Calculated properties

- HfZrO4 in P21, W on Zr's site, an ordered alloy: r2SCAN shortest W–O bond length, q = +2 1.83 Å, W off-site displacement, q = +2 0.04 Å, shortest W–O bond length, q = -2 2.10 Å, W off-site displacement, q = -2 0.55 Å, shortest W–O bond length, q = -3 2.04 Å, W off-site displacement, q = -3 0.76 Å
- ferroelectric orthorhombic ZrO$_{2}$, tungsten on the zirconium site (W$_{\mathrm{Zr}}$): DD-RSH-CAM shortest W–O bond length, q = -1 2.08 Å, W off-site displacement, q = -1 0.30 Å, shortest W–O bond length, q = -3 2.03 Å, W off-site displacement, q = -3 0.71 Å, shortest W–O bond length, q = -4 2.01 Å, W off-site displacement, q = -4 0.88 Å
- argutite (GeO$_{2}$), tungsten interstitial (W$_{\mathrm{i}}$): r2SCAN (remark: this charge state isn't settled) shortest W–O bond length, q = +3 1.89 Å, shortest W–O bond length, q = +2 1.94 Å